DFT results

Na₃CuSe₂ (R-3c) by r²SCAN+rVV10 → electron density of states mass 0.36 m_e, effective density of conduction states at 300 K 5.3e+18 per cm³, distance to the next conduction band 0.80 eV, hole mass 1.7 m_e, hole density of states mass 4.1 m_e, effective density of valence states at 300 K 2.1e+20 per cm³
C₁₅H₁₉IN₂O₂S (P-1) by r²SCAN+rVV10 → electrons per atom (filled shells, C 2p) 2.8, band centre from the valence band top (filled shells, C 2p) -5.06 eV, electrons per atom (filled shells, H 1s) 0.6, band centre from the valence band top (filled shells, H 1s) -5.49 eV, electrons per atom (filled shells, O 2p) 4.8, band centre from the valence band top (filled shells, O 2p) -4.27 eV
AgSnSe (P2₁/c) by r²SCAN+rVV10 → permittivity at 633 nm (ε1) 11, permittivity at 633 nm (ε2) 13
Cu₃NiSe₄ (I-42m) by r²SCAN+SOC → orbital moments (spins along c, Ni) 0.074 μB, orbital moments (spins along [1 −1 0], Ni) 0.077 μB
CaCo₄Ga₈ (I4/mmm) by r²SCAN → mean Bader charge (Ca) 1.34 e, mean Bader charge (Co) -0.31 e, mean Bader charge (Ga) -0.01 e
C₁₅H₁₂ClFN₂O₅ (P-1) by r²SCAN+rVV10 → volume 9.7 Å³ per atom
Sr₂MgAu₃Zn₄ (P-4m2) by r²SCAN → plasma frequency 5.10 eV, rms Fermi velocity 6.59 ×10⁵ m/s, resistivity times mean free path 13.5 ×10⁻¹⁶ Ω m², lowest plasma frequency 3.56 eV, highest plasma frequency 5.72 eV, resistivity times mean free path along best axis 10.7 ×10⁻¹⁶ Ω m²
Ti6Ga2N (P4/mmm) by r²SCAN → log moment slope with log volume 2.66, hydrostatic bulk modulus 141 GPa